{"compound": "In2GaAlS4", "space_group": "I-4", "method": "GGA-PBEsol", "formation enthalpy [eV/atom]": -0.61}